HSE06 ΔSCF on r2SCAN geometries run on low-density a-InGaZnO4 (ρ = 5.53 g/cm³), In atom (with a share of the trapped electrons; neighbours O at 2.11, 2.17, 2.21 and 2.54 Å; nearest metal Zn at 2.73 Å; 1.75 Å from the defect) at an O vacancy with one H 3.2 Å away (charge -1; as H on metal; the missing O was bonded to 3 In and 1 Ga; the metals nearest to the vacant site are Zn at 1.4 Å, In at 1.8 Å, In at 2.3 Å, Ga at 3.0 Å and Ga at 3.5 Å) (remark: not checked against measurements; a learned potential made the glass; metals trap two of the electrons, and in HSE06 such forms are almost never as stable as charge +1; includes a lasting rearrangement of the glass; without the cell's charged background, about 0.2 eV higher per unit of positive charge) finished: core-level In 3d binding-energy shift (relative to its element's mean in the defect-free film) = -0.23 eV
HSE06 ΔSCF on r2SCAN geometries run on non-crystalline In–Ga–Zn oxide with [In]:[Ga]:[Zn] = 1:4:1, In atom (with a share of the trapped electrons; neighbours O at 2.07, 2.18, 2.34 and 2.47 Å; nearest metal Ga at 2.64 Å; 1.81 Å from the defect) at an O vacancy (charge 0; the missing O was bonded to 1 In, 1 Ga and 1 Zn; nearest metals Ga at 1.5 Å, In at 1.8 Å, Zn at 2.5 Å, Ga at 3.3 Å and Ga at 3.5 Å) (remark: not checked against measurements; a learned potential made the glass) finished: core-level In 3d binding-energy shift (relative to its element's mean in the defect-free film) = -0.57 eV
r2SCAN ΔSCF run on amorphous In-Ga-Zn oxide (In:Ga:Zn = 3:1:1), In atom (neighbours O at 2.00, 2.03, 2.05 and 2.12 Å; nearest metal Ga at 3.13 Å; 2.39 Å from the defect) at an O vacancy (charge +2; the missing O was bonded to 3 In and 1 Zn; nearest metals Zn at 2.1 Å, In at 2.3 Å, In at 2.4 Å, In at 2.6 Å and Ga at 3.8 Å) (remark: not checked against measurements; a learned potential made the glass; without the cell's charged background, about 0.2 eV higher per unit of positive charge) finished: core-level In 3d binding-energy shift (relative to its element's mean in the defect-free film) = 0.86 eV
PBEsol ΔSCF on HSE06 geometries run on a-HfO2-coated a-In3GaZn2O8, In atom (bonded to 5 O at 2.02 to 2.20 Å; 2.9 Å from the defect's centre; 1.1 Å into the amorphous In3GaZn2O8 from the interface) at interstitial O (charge 0; 1.0 Å into the amorphous HfO2 from the interface) in a stack (remark: atoms' shifts narrowly missed their lab check; one small model of the interface) finished: core-level In 3d binding-energy shift (relative to the same atom without the defect) = -0.06 eV, initial-state part of the In 3d shift (relative to the same atom without the defect) = -0.03 eV, final-state (screening) part of the In 3d shift (relative to the same atom without the defect) = -0.03 eV
r2SCAN ΔSCF run on non-crystalline In–Ga–Zn oxide with [In]:[Ga]:[Zn] = 2:3:1, In atom (with a share of the trapped electrons; neighbours O at 2.14, 2.16, 2.17 and 2.28 Å; nearest metal In at 2.95 Å; 1.53 Å from the defect) at an O vacancy with one H 3.4 Å away (charge -1; as H on metal; the missing O was bonded to 2 In, 1 Ga and 1 Zn; the metals nearest to the vacant site are In at 1.5 Å, In at 1.8 Å, In at 2.6 Å, In at 2.8 Å and Ga at 3.4 Å) (remark: not checked against measurements; a learned potential made the glass; metals trap two of the electrons, and in HSE06 such forms are almost never as stable as charge +1; without the cell's charged background, about 0.2 eV higher per unit of positive charge) finished: core-level In 3d binding-energy shift (relative to its element's mean in the defect-free film) = -0.29 eV
HSE06 ΔSCF on r2SCAN geometries run on amorphous In-Ga oxide (In:Ga = 3:1), In atom (neighbours O at 2.11, 2.16, 2.16, 2.20, 2.20 and 2.24 Å; nearest metal In at 3.17 Å; 2.71 Å from the defect) at interstitial H (charge +1; as a hydroxyl; nearest metals In at 2.5 Å, In at 2.7 Å, In at 2.9 Å, In at 3.0 Å and In at 3.1 Å) (remark: not checked against measurements; a learned potential made the glass; without the cell's charged background, about 0.2 eV higher per unit of positive charge) finished: core-level In 3d binding-energy shift (relative to its element's mean in the defect-free film) = 0.36 eV
HSE06 ΔSCF run on a-Al2O3-coated a-InGaZnO4, In atom (bonded to 4 O at 2.12 to 2.16 Å and 1 S at 2.55 Å; bonded to the added S; 0.7 Å into the amorphous Al2O3 from the interface) at an O vacancy with added S (charge 0; 1.6 Å into the amorphous InGaZnO4 from the interface) in a stack (remark: atoms' shifts narrowly missed their lab check; one small model of the interface; the band offset between the layers probably has the wrong sign) finished: core-level In 3d binding-energy shift (relative to the mean line inside the amorphous InGaZnO4 without the defect) = 0.11 eV
r2SCAN ΔSCF run on In-Zn-O in the amorphous phase (In:Zn at. ratio 5:1), In atom (neighbours O at 2.02, 2.07, 2.09 and 2.13 Å; nearest metal In at 3.20 Å; 3.0 Å from the defect) at interstitial H (charge +1; as a hydroxyl; nearest metals Zn at 2.4 Å, In at 2.7 Å, In at 2.8 Å, In at 3.0 Å and In at 3.5 Å) (remark: not checked against measurements; a learned potential made the glass; without the cell's charged background, about 0.2 eV higher per unit of positive charge) finished: core-level In 3d binding-energy shift (relative to its element's mean in the defect-free film) = 0.39 eV
r2SCAN ΔSCF on HSE06 geometries run on a-HfO2-coated a-In2O3, In atom (bonded to 5 O at 2.08 to 2.21 Å and 1 N at 2.27 Å; bonded to the added N; 3.4 Å into the amorphous In2O3 from the interface) at an O vacancy with added N (charge +5; 1.6 Å into the amorphous In2O3 from the interface) in a stack (remark: atoms' shifts narrowly missed their lab check; one small model of the interface; includes a wider rearrangement of the stack; atoms move off their sites) finished: core-level In 3d binding-energy shift (relative to the same atom without the defect) = 0.84 eV
r2SCAN ΔSCF run on amorphous In-Zn oxide (In:Zn = 2:1), In atom (neighbours O at 2.05, 2.05, 2.12, 2.16 and 2.31 Å; nearest metal Zn at 2.89 Å; 2.26 Å from the defect) at an O vacancy (charge +2; the missing O was bonded to 3 In and 1 Zn; nearest metals In at 2.3 Å, Zn at 2.4 Å, In at 2.7 Å, In at 2.8 Å and In at 3.0 Å) (remark: not checked against measurements; a learned potential made the glass; includes a lasting rearrangement of the glass; without the cell's charged background, about 0.2 eV higher per unit of positive charge) finished: core-level In 3d binding-energy shift (relative to its element's mean in the defect-free film) = 0.33 eV
LAK ΔSCF on r2SCAN geometries run on non-crystalline In–Ga–Zn oxide with [In]:[Ga]:[Zn] = 1:1:4, In atom (with a share of the trapped electrons; neighbours O at 2.15, 2.23, 2.29 and 2.31 Å; nearest metal Zn at 2.72 Å; 1.51 Å from the defect) at an O vacancy (charge 0; the missing O was bonded to 2 In and 2 Zn; nearest metals In at 1.5 Å, Zn at 1.8 Å, Zn at 2.2 Å, Ga at 3.0 Å and In at 3.1 Å) (remark: not checked against measurements; a learned potential made the glass) finished: core-level In 3d binding-energy shift (relative to its element's mean in the defect-free film) = -0.63 eV
PBEsol ΔSCF on r2SCAN geometries run on InP, C(P)-Sn(In) pair, charge 0, atom: In with 1 C at 2.27 Å and 3 P at 2.59 to 2.60 Å, 2.3 Å from the defect (remark: such values missed their lab check, which had only other elements; one k-point can split like atoms by about 0.3 eV) finished: core-level In 3d binding-energy shift (relative to the perfect crystal) = -0.12 eV
LAK ΔSCF on r2SCAN geometries run on non-crystalline In–Ga–Zn oxide with [In]:[Ga]:[Zn] = 2:1:3, In atom (with a share of the trapped electrons; neighbours O at 2.15, 2.22, 2.23 and 2.39 Å; nearest metal Zn at 2.69 Å; 3.71 Å from the defect) at an O vacancy (charge 0; the missing O was bonded to 3 In and 1 Zn; nearest metals In at 2.2 Å, In at 2.3 Å, Zn at 2.4 Å, Zn at 3.2 Å and Zn at 3.2 Å) (remark: not checked against measurements; a learned potential made the glass; it may ionize in a larger cell; includes a lasting rearrangement of the glass) finished: core-level In 3d binding-energy shift (relative to its element's mean in the defect-free film) = -0.66 eV
HSE06 ΔSCF on r2SCAN geometries run on amorphous In-Ga oxide (In:Ga = 1:5), In atom (with a share of the trapped electrons; neighbours O at 2.11, 2.13, 2.18, 2.42 and 2.43 Å; nearest metal Ga at 2.63 Å; 3.1 Å from the defect) at interstitial H (charge -1; as a hydroxyl; nearest metals Ga at 2.5 Å, Ga at 2.5 Å, Ga at 2.6 Å, Ga at 2.6 Å and Ga at 2.9 Å) (remark: not checked against measurements; a learned potential made the glass; metals trap two of the electrons, and in HSE06 such forms are almost never as stable as charge +1; includes a lasting rearrangement of the glass; without the cell's charged background, about 0.2 eV higher per unit of positive charge) finished: core-level In 3d binding-energy shift (relative to its element's mean in the defect-free film) = -0.54 eV
HSE06 ΔSCF on r2SCAN geometries run on In-Ga-O in the amorphous phase (In:Ga at. ratio 1:2), In atom (with a share of the trapped electrons; neighbours O at 2.14, 2.20, 2.28, 2.34, 2.53 and 2.62 Å; nearest metal In at 2.69 Å; 2.66 Å from the defect) at interstitial H (charge -1; as a hydroxyl; nearest metals Ga at 2.4 Å, Ga at 2.6 Å, In at 2.7 Å, Ga at 2.9 Å and In at 2.9 Å) (remark: not checked against measurements; a learned potential made the glass; metals trap two of the electrons, and in HSE06 such forms are almost never as stable as charge +1; includes a lasting rearrangement of the glass; without the cell's charged background, about 0.2 eV higher per unit of positive charge) finished: core-level In 3d binding-energy shift (relative to its element's mean in the defect-free film) = -0.27 eV
HSE06 ΔSCF on r2SCAN geometries run on amorphous In-Zn oxide (In:Zn = 1:5), In atom (with a share of the trapped electrons; neighbours O at 2.13, 2.14 and 2.15 Å; nearest metal Zn at 2.50 Å; 3.14 Å from the defect) at interstitial H (charge -1; as a hydroxyl; nearest metals Zn at 2.5 Å, Zn at 2.6 Å, Zn at 2.6 Å, Zn at 2.7 Å and In at 2.7 Å) (remark: not checked against measurements; a learned potential made the glass; it may ionize in a larger cell; metals trap two of the electrons, and in HSE06 such forms are almost never as stable as charge +1; includes a lasting rearrangement of the glass; without the cell's charged background, about 0.2 eV higher per unit of positive charge) finished: core-level In 3d binding-energy shift (relative to its element's mean in the defect-free film) = -0.45 eV
HSE06 ΔSCF on r2SCAN geometries run on diamond-cubic Ge (Fd-3m), In on Ge's site next to P on Ge's site, at the measured lattice, charge 0, atom: In with 1 P at 2.56 Å and 3 Ge at 2.56 Å, part of the defect (remark: such values missed their lab check, which had only other elements; one k-point can split like atoms by about 0.3 eV) finished: core-level In 3d binding-energy shift (relative to In on Ge's site at charge -1) = 0.54 eV
r2SCAN ΔSCF run on In-Ga-O in the amorphous phase (In:Ga at. ratio 2:1), In atom (neighbours O at 2.08, 2.16, 2.20 and 2.29 Å; H at 1.73 Å; nearest metal In at 3.26 Å; 1.73 Å from the defect) at two interstitial H from a split H2 (charge 0; as one H on metal and a hydroxyl; the metals nearest to either H are In at 1.7 Å, Ga at 2.5 Å, In at 2.7 Å, In at 2.8 Å and In at 3.0 Å) (remark: not checked against measurements; a learned potential made the glass) finished: core-level In 3d binding-energy shift (relative to its element's mean in the defect-free film) = -0.10 eV
LAK ΔSCF on r2SCAN geometries run on In-Ga-O in the amorphous phase (In:Ga at. ratio 1:1), In atom (with a share of the trapped electrons; neighbours O at 2.13, 2.14, 2.24 and 2.35 Å; nearest metal In at 2.79 Å; 2.84 Å from the defect) at interstitial H (charge -1; as a hydroxyl; nearest metals Ga at 2.6 Å, In at 2.7 Å, In at 2.9 Å, In at 2.9 Å and Ga at 2.9 Å) (remark: not checked against measurements; a learned potential made the glass; metals trap two of the electrons, and in HSE06 such forms are almost never as stable as charge +1; without the cell's charged background, about 0.2 eV higher per unit of positive charge) finished: core-level In 3d binding-energy shift (relative to its element's mean in the defect-free film) = -0.26 eV
HSE06 ΔSCF on r2SCAN geometries run on In-Zn-O in the amorphous phase (In:Zn at. ratio 1:1), In atom (with a share of the trapped electrons; neighbours O at 2.11, 2.11 and 2.18 Å; nearest metal Zn at 2.90 Å; 1.37 Å from the defect) at an O vacancy (charge 0; the missing O was bonded to 2 In and 2 Zn; nearest metals In at 1.4 Å, Zn at 1.7 Å, In at 2.6 Å, Zn at 2.7 Å and Zn at 3.0 Å) (remark: not checked against measurements; a learned potential made the glass; it may ionize in a larger cell) finished: core-level In 3d binding-energy shift (relative to its element's mean in the defect-free film) = -0.58 eV
LAK ΔSCF on r2SCAN geometries run on non-crystalline In–Ga–Zn oxide with [In]:[Ga]:[Zn] = 4:1:1, In atom (neighbours O at 2.01, 2.12, 2.12, 2.27 and 2.31 Å; nearest metal Zn at 3.01 Å; 2.61 Å from the defect) at an O vacancy (charge +2; the missing O was bonded to 3 In and 1 Ga; nearest metals Ga at 2.3 Å, In at 2.6 Å, In at 2.6 Å, In at 2.6 Å and Zn at 2.7 Å) (remark: not checked against measurements; a learned potential made the glass; without the cell's charged background, about 0.2 eV higher per unit of positive charge) finished: core-level In 3d binding-energy shift (relative to its element's mean in the defect-free film) = 0.67 eV
r2SCAN ΔSCF run on In-Zn-O in the amorphous phase (In:Zn at. ratio 1:2), In atom (with a share of the trapped electrons; neighbours O at 2.08, 2.19 and 2.26 Å; nearest metal Zn at 2.62 Å; 3.16 Å from the defect) at interstitial H (charge -1; as a hydroxyl; nearest metals Zn at 2.4 Å, Zn at 2.5 Å, Zn at 2.5 Å, Zn at 2.5 Å and In at 3.1 Å) (remark: not checked against measurements; a learned potential made the glass; it may ionize in a larger cell; metals trap two of the electrons, and in HSE06 such forms are almost never as stable as charge +1; includes a lasting rearrangement of the glass; without the cell's charged background, about 0.2 eV higher per unit of positive charge) finished: core-level In 3d binding-energy shift (relative to its element's mean in the defect-free film) = -0.49 eV
r2SCAN ΔSCF run on non-crystalline In–Ga–Zn oxide with [In]:[Ga]:[Zn] = 5:1:6, In atom (with a share of the trapped electrons; neighbours O at 2.10, 2.14 and 2.30 Å; nearest metal Zn at 2.93 Å; 1.77 Å from the defect) at an O vacancy (charge 0; the missing O was bonded to 1 In and 3 Zn; nearest metals In at 1.8 Å, Zn at 1.9 Å, Zn at 2.1 Å, Zn at 2.7 Å and Zn at 3.7 Å) (remark: not checked against measurements; a learned potential made the glass) finished: core-level In 3d binding-energy shift (relative to its element's mean in the defect-free film) = -0.07 eV
HSE06 ΔSCF on r2SCAN geometries run on non-crystalline In–Ga–Zn oxide with [In]:[Ga]:[Zn] = 2:1:2, In atom (neighbours O at 2.10, 2.10, 2.15, 2.27, 2.34 and 2.34 Å; nearest metal Zn at 2.89 Å; 3.76 Å from the defect) at interstitial H (charge +1; as a hydroxyl; nearest metals Zn at 2.5 Å, Ga at 2.5 Å, Zn at 2.5 Å, In at 2.7 Å and In at 2.7 Å) (remark: not checked against measurements; a learned potential made the glass; includes a lasting rearrangement of the glass; without the cell's charged background, about 0.2 eV higher per unit of positive charge) finished: core-level In 3d binding-energy shift (relative to its element's mean in the defect-free film) = -0.12 eV
HSE06 ΔSCF on r2SCAN geometries run on In-Zn-O in the amorphous phase (In:Zn at. ratio 1:3), metal with a share of the trapped electrons at an O vacancy holding one H (charge -1; with two electrons trapped on metals) (remark: not checked against measurements; a learned potential made the glass; without the cell's charged background, about 0.2 eV higher per unit of positive charge; most sites may ionize in a larger cell; some sites aren't minima in HSE06; some sites include a lasting rearrangement of the glass; most sites are probably less stable than at charge +1) finished: core-level In 3d binding-energy shift (relative to its element's mean in the defect-free film, mean over 21 sites where that is In) = -0.49 eV, core-level In 3d binding-energy shift (relative to its element's mean in the defect-free film, lowest of 21 sites where that is In) = -0.99 eV, core-level In 3d binding-energy shift (relative to its element's mean in the defect-free film, highest of 21 sites where that is In) = -0.05 eV, core-level In 3d binding-energy shift (relative to its element's mean in the defect-free film, mean over the 3 sites where it's bonded to 3 O) = -0.28 eV, core-level In 3d binding-energy shift (relative to its element's mean in the defect-free film, mean over the 11 sites where it's bonded to 4 O) = -0.55 eV, core-level In 3d binding-energy shift (relative to its element's mean in the defect-free film, mean over the 3 sites where it's bonded to 5 O) = -0.56 eV
r2SCAN ΔSCF run on non-crystalline In–Ga–Zn oxide with [In]:[Ga]:[Zn] = 3:2:1, In atom (with a share of the trapped electrons; neighbours O at 2.16, 2.16, 2.20 and 2.29 Å; nearest metal Ga at 2.91 Å; 1.46 Å from the defect) at an O vacancy (charge 0; the missing O was bonded to 2 In and 1 Ga; nearest metals In at 1.5 Å, In at 1.8 Å, Ga at 2.2 Å, In at 3.6 Å and Ga at 3.7 Å) (remark: not checked against measurements; a learned potential made the glass; the structure isn't a minimum in HSE06) finished: core-level In 3d binding-energy shift (relative to its element's mean in the defect-free film) = -0.27 eV
r2SCAN ΔSCF run on non-crystalline In–Ga–Zn oxide with [In]:[Ga]:[Zn] = 10:1:1, In atom (neighbours O at 2.13, 2.15, 2.16 and 2.17 Å; H at 1.86 Å; nearest metal In at 3.30 Å; 1.86 Å from the defect) at an O vacancy holding one H (charge -1; as H on metal; the missing O was bonded to 4 In; nearest metals In at 2.0 Å, In at 2.4 Å, Zn at 2.6 Å, In at 2.8 Å and In at 2.8 Å) (remark: not checked against measurements; a learned potential made the glass; it may ionize in a larger cell; metals trap two of the electrons, and in HSE06 such forms are almost never as stable as charge +1; includes a lasting rearrangement of the glass; without the cell's charged background, about 0.2 eV higher per unit of positive charge) finished: core-level In 3d binding-energy shift (relative to its element's mean in the defect-free film) = 0.41 eV
LAK ΔSCF on r2SCAN geometries run on non-crystalline In–Ga–Zn oxide with [In]:[Ga]:[Zn] = 1:1:2, In atom (with a share of the trapped electrons; neighbours O at 2.11, 2.12 and 2.39 Å; nearest metal Zn at 2.68 Å; 1.38 Å from the defect) at an O vacancy with one H 4.8 Å away (charge -1; as H on metal; the missing O was bonded to 1 In and 2 Zn; the metals nearest to the vacant site are In at 1.4 Å, Zn at 2.0 Å, Zn at 2.5 Å, Zn at 3.1 Å and Zn at 3.3 Å) (remark: not checked against measurements; a learned potential made the glass; metals trap two of the electrons, and in HSE06 such forms are almost never as stable as charge +1; without the cell's charged background, about 0.2 eV higher per unit of positive charge) finished: core-level In 3d binding-energy shift (relative to its element's mean in the defect-free film) = -0.59 eV
r2SCAN ΔSCF run on amorphous In2O3 (a-In2O3), In atom (neighbours O at 2.11, 2.21, 2.22, 2.23, 2.45 and 2.51 Å; H at 1.92 Å; nearest metal In at 3.33 Å; 1.92 Å from the defect) at an O vacancy with one H 3.8 Å away (charge -1; as H on metal; the missing O was bonded to 3 In; the metals nearest to the vacant site are In at 1.8 Å, In at 1.9 Å, In at 2.2 Å, In at 3.5 Å and In at 3.5 Å) (remark: not checked against measurements; a learned potential made the glass; it may ionize in a larger cell; metals trap two of the electrons, and in HSE06 such forms are almost never as stable as charge +1; without the cell's charged background, about 0.2 eV higher per unit of positive charge) finished: core-level In 3d binding-energy shift (relative to its element's mean in the defect-free film) = -0.03 eV
r2SCAN ΔSCF on HSE06 geometries run on a-Al2O3 on bixbyite-type In2O3(001), In atom (bonded to 5 O at 2.14 to 2.33 Å and 1 In at 2.88 Å; 3.9 Å from the defect's centre; 1.3 Å into the bixbyite In2O3 from the interface) at an O vacancy with 2 N in place of 2 O beside it (charge +4; 0.9 Å into the amorphous Al2O3 from the interface) in a stack (remark: atoms' shifts narrowly missed their lab check; one small model of the interface; includes a wider rearrangement of the stack; atoms move off their sites) finished: core-level In 3d binding-energy shift (relative to the mean line inside the bixbyite In2O3 without the defect) = 1.16 eV
LAK ΔSCF on r2SCAN geometries run on non-crystalline In–Ga–Zn oxide with [In]:[Ga]:[Zn] = 3:1:2, In atom (neighbours O at 2.05, 2.08, 2.09, 2.14 and 2.29 Å; nearest metal Ga at 3.03 Å; 2.59 Å from the defect) at an O vacancy (charge +2; the missing O was bonded to 1 In, 1 Ga and 1 Zn; nearest metals Zn at 1.8 Å, Ga at 2.0 Å, In at 2.6 Å, In at 3.3 Å and In at 3.4 Å) (remark: not checked against measurements; a learned potential made the glass; the structure isn't a minimum in HSE06; without the cell's charged background, about 0.2 eV higher per unit of positive charge) finished: core-level In 3d binding-energy shift (relative to its element's mean in the defect-free film) = 0.30 eV
HSE06 ΔSCF run on a-SiO2-coated a-InGaZnO4, In atom (bonded to 4 O at 2.02 to 2.19 Å and 1 N at 2.28 Å; bonded to the added N; 0.1 Å into the amorphous InGaZnO4 from the interface) at an O vacancy with added N (charge +1; 0.3 Å into the amorphous InGaZnO4 from the interface) in a stack (remark: atoms' shifts narrowly missed their lab check; one small model of the interface; includes a wider rearrangement of the stack) finished: core-level In 3d binding-energy shift (relative to the mean line inside the amorphous InGaZnO4 without the defect) = 0.49 eV